Simulation summary

We ran r²SCAN on a Ga atom (bonded to 4 O at 1.82 to 1.91 Å) (the higher in coupling of 2 such) in amorphous Ga-Zn oxide (Ga:Zn = 5:1) (defect-free, quenched sample 3) (remark: such values missed their lab check; a learned potential made the glass) and found that its ⁷¹Ga quadrupolar coupling constant C_Q is 18.8 MHz and its EFG asymmetry parameter η is 0.37. We ran r²SCAN on r²SCAN+rVV10 geometries on a surface Si atom (bonded to 2 Si and 4 Ti, and to Si of the adsorbate; 0.1 Å below the adsorbate-free surface's top heavy atom; one of 2 alike) beside reacted SiBr4 (split into Br2Si (on Si and Ti) and 2 × Br (on Ti)) on clean (001)-oriented C54 TiSi2 surface (coverage 0.64 per nm²) (remark: the thin slab distorts; the surface is metastable, as it has a lower form; other products may be lower) and found that its Bader atomic charge q(Si) in the electronic ground state is -0.30 e and its Bader charge on core-ionised Si, counting the hole's positive charge is -1.38 e. We ran r²SCAN ΔSCF on r²SCAN+rVV10 geometries on a surface Zr atom (bonded to 6 O, and to O of the adsorbate; 0.9 Å below the adsorbate-free surface's top heavy atom; one of 2 alike) beside intact adsorbed CoCp(CO)2 on bare monoclinic ZrO2(-111) (coverage 0.75 per nm²) (remark: its lab check passed, but had no case like this; its calibration, in a metal, may not carry over; less sure, as electrons probably drifted into a level that the hole pulls down; less sure for a transition metal in a compound) and found that its binding energy Eb of the zirconium 3d5/2 level with respect to the vacuum level of the surface without adsorbates (calibrated to one measured line) is 186.71 eV. We ran r²SCAN on an O atom (bonded to 4 In; 2.70 Å from the defect) at an O vacancy (charge 0; the missing O was bonded to 4 In; nearest metals In at 1.9 Å, In at 2.0 Å, In at 2.4 Å, In at 2.5 Å and In at 3.6 Å) in non-crystalline In2O3 (remark: not checked against measurements; a learned potential made the glass; it may ionize in a larger cell; with the core hole its sign may differ) and found that its initial-state O 1s core-level binding energy shift relative to the O average in the defect-free film is 0.79 eV and its ΔEB(O 1s, initial state) with respect to the same site in the defect-free cell is 0.20 eV. We ran r²SCAN+rVV10 on a single Pd atom adsorbed on Ni(100) (remark: this method missed its lab check on barriers) and found that its Ea for hopping along the fast-diffusion direction is 0.773 eV. When acac loss from adsorbed Rh(acac)(CO)2, giving Rh(CO)2* and acac*, over Rh(211) at a precoverage of 7.9 NH per nm² (1.78 nm² cell, acac: acetylacetonate) is calculated with rev-vdW-DF2 (remark: this method missed its lab check on clean surfaces' barriers; DFT didn't follow the whole path; it binds differently on the clean surface), the transition-state destabilization relative to the clean surface, both energies referenced to the gas (positive = less stable) is 3.22 eV. When an H atom (neighbours Ga at 1.65 Å (which has 4 O), In at 2.29 Å (5 O); nearest O at 2.63 and 2.63 Å) at an O vacancy holding one H (charge 0; as H on metal; the missing O was bonded to 2 In and 2 Ga; nearest metals Ga at 2.0 Å, Ga at 2.0 Å, In at 2.5 Å, In at 2.5 Å and In at 3.5 Å) in amorphous oxide with a metal composition of In:Ga:Zn = 2:3:1 is calculated with HSE06 on r²SCAN geometries (remark: not checked against measurements; a learned potential made the glass; this form is never the stable one in HSE06), the isotropic ¹H HFCC is 84 MHz, the weakest principal hyperfine coupling to the hydrogen-1 nucleus is 77.0 MHz, the ¹H HFCC (intermediate-magnitude principal component) is 80.0 MHz and the principal hyperfine parameter Aii of ¹H (largest in magnitude) is 96.0 MHz. When Ti at the coincidence-site interface joining Ir(111) to TiN(001) (one solute atom per 1.02 nm², matched at 16:11 surface cells, rotated by 4.3°, TiN strained by 3.6% and 0.3%) is calculated with r²SCAN (remark: not checked against measurements; an idealized interface, with no sites tried inside the TiN), the E_seg^FS, solute from a bulk substitutional site in Ir to the Ir fracture surface (negative = binding) is -0.38 eV.